Computed values

With r²SCAN, we obtain for K3LiZr3S8 (R-3m, No. 166) an average Bader volume per K atom of 21.2 Å3, an average Bader volume per Li atom of 3.7 Å3, an average Bader volume per Zr atom of 12.6 Å3 and an average Bader volume per S atom of 31.9 Å3.

With r²SCAN, we obtain for HfZr2Ni2AuZn3 (Amm2, No. 38) a CIELAB lightness L* of 82, a CIE 1976 a* coordinate of -1, a CIELAB b* of 3 and a CIELAB chroma C* of 3.

With r²SCAN, we obtain for Sr8CuIn2 (C2/m, No. 12) an unsigned quadrupole coupling constant (QCC) of In of 153 MHz and a maximum indium nuclear quadrupole resonance (NQR) frequency of 24.7 MHz.

With r²SCAN, we obtain for TiTa2Al (P4/mmm) a reflectance dip wavelength of 430 nm and a R_min at the reflectivity dip of 51 %.

With r²SCAN+rVV10, we obtain for olivine-type lithium zinc iodide a band gap pressure coefficient of -75.2 meV/GPa, a theoretical band-gap deformation potential dE_g/d ln V of 1.39 eV, a theoretical dE_g^dir/d ln V of 1.44 eV and an inverse volume compressibility of 18.5 GPa.

With r²SCAN, we obtain for SrPt2Al4 (Pnma, No. 62) a shortest Pt–Al bond length of 2.53 angstrom and a shortest Sr–Al bond length of 3.09 angstrom.

With r²SCAN, we obtain for Ag2Au6Sb (C2/m, No. 12) a number of electrons in occupied 4d states per Ag atom of 9.9, a silver 4d band centre (filled states only, Fermi level at zero) of -4.52 eV, a number of electrons in occupied 5d states per Au atom of 9.8, a gold 5d band centre (filled states only, Fermi level at zero) of -4.30 eV, a number of electrons in occupied 5s states per Sb atom of 1.9 and an antimony 5s band centre (filled states only, Fermi level at zero) of -9.29 eV.

With r²SCAN, we obtain for NbMnPd6 (P4/mmm, No. 123) an ε″ (interband, 3 eV) of 23 and an ε″ (interband, 5 eV) of 6.6.

With r²SCAN+rVV10, we obtain for AgAuSe4 (P21/m) a formation enthalpy of -0.09 eV atom⁻¹.

Calculations on EuSiN2 (I-42d) with r²SCAN yield a DOS effective mass m_d* of the conduction band of 2.8 m0, an effective density of states at the conduction band edge at room temperature of 1.2e+20 cm⁻³, an energy separation to the next conduction band of the same spin of 0.31 eV, a spin splitting between the conduction band edges of 0.84 eV, a valence-band hole effective mass of 16 m0 and a hole DOS effective mass of 9.0 m0.

With r²SCAN+rVV10, we obtain for NaBr·2H2O (P2_1/c, No. 14) an elastic stiffness C44 of 8.7 GPa, an elastic stiffness C55 of 5.6 GPa, an elastic stiffness C66 of 5.7 GPa, an elastic stiffness C15 of 1.7 GPa, an elastic stiffness C25 of 2.9 GPa and an elastic stiffness C35 of -1.8 GPa.

Calculations on Ba4RhPd (C2/c, No. 15) with r²SCAN+rVV10 yield a shear modulus of 7.7 GPa, an elastic modulus (E) of 19.0 GPa, a Poisson's ratio ν of 0.24, a ρ of 5.02 g cm⁻³, an inverse volume compressibility of 10.3 GPa and an A_U of 1.4.

Calculations on Y12Ni5Al (Immm, No. 71) with r²SCAN yield an elastic stiffness C11 of 97.3 GPa, an elastic stiffness C12 of 33.4 GPa, an elastic stiffness C13 of 42.6 GPa, an elastic stiffness C22 of 96.9 GPa, an elastic stiffness C23 of 36.8 GPa and an elastic stiffness C33 of 106 GPa.

Calculations on the 119Sn Mössbauer spectrum of SrAg2Sn2 (P4/nmm, No. 129) with r²SCAN yield an average isomer shift relative to CaSnO3 or SnO2 of 2.07 mm/s.

Calculations on KPbAcO3 (P21/m) with HSE06 yield a theoretical minimum vertical gap between the valence and conduction bands of 3.29 eV, a theoretical SOC-corrected band gap of 2.96 eV and a theoretical smallest same-k valence-to-conduction gap with SOC of 3.16 eV.

With r²SCAN+U shifted to the HSE06 gap, we obtain for scheelite-type sodium cerium molybdate (I-4, No. 82) a direct absorption onset at α = 1 μm⁻¹ of 2.95 eV, a theoretical absorption onset relative to the band gap of 0.13 eV, a direct absorption onset at α = 10 μm⁻¹ of 5.77 eV, an absorption coefficient at 589 nm from direct transitions of 0.00 per μm and an ideal solar cell efficiency for a 0.5 μm thick absorber with direct absorption only of 4.6 %.